{"formula": "hexagonal C₂HfNb", "sg": "P-6m2", "xc": "MACE-MPA-0 (machine-learned potential)", "enthalpy of formation [eV/atom]": -0.23}
{"formula": "rhombohedral GeSeSnTe", "sg": "R3m", "xc": "r2SCAN meta-GGA", "enthalpy of formation [eV/atom]": -0.21}
{"formula": "orthorhombic CaPb₂Si₂Zr", "sg": "Imm2", "xc": "GGA-PBEsol", "remark": "doubtful: it includes the strain energy of another functional's geometry", "enthalpy of formation [eV/atom]": -0.08}
{"formula": "cubic F₆GeNaTl", "sg": "F-43m", "xc": "GGA-PBE", "enthalpy of formation [eV/atom]": -2.45}